First-principles data

[LDA] SnGe₆Si (space group P3m1): calculated E_LUMO − E_HOMO = 0.000 eV
[r2SCAN+rVV10] Hf2Sn2S7Te (space group Cm), Sb substituting for Hf, 1 in 4: calculated E_LUMO − E_HOMO = 0.000 eV
[SCAN] HfPtSi (space group Pnma), neutral interstitial H (Hᵢ), 24-atom host supercell: calculated E_LUMO − E_HOMO = 0.000 eV
[HSE06] InGaAs₂ (space group P3m1), neutral In vacancy (VIn) (site 1 of 3), 48-atom host supercell (remark: doubtful: the moment doesn't fit the electron count, so bands are partly filled on this k-mesh): calculated E_LUMO − E_HOMO = 0.000 eV, total spin magnetic moment of the cell = 2 μ_B, largest atomic spin magnetic moment = 0.339 μ_B
[GFN1-xTB (tight binding)] Ge3Si (space group C2/m): calculated E_LUMO − E_HOMO = 0.146 eV
[PBEsol] SnSi₅ (space group P3m1), As at the Sn position (AsSn), 1-in-4 replacement: calculated E_LUMO − E_HOMO = 0.000 eV, calculated largest gap near EF = 0.210 eV
[PBEsol] Hg₅In₂Te₈ (space group I4̄m2), Ag at the Hg position (AgHg) (site 1 of 2), 1-in-10 replacement: calculated E_LUMO − E_HOMO = 0.000 eV
[PBE] Sn₂GeSeTe₂ (space group P3m1), P at the Te position (PTe) (next to 3 Ge and 3 Sn), 1-in-8 replacement: calculated E_LUMO − E_HOMO = 0.000 eV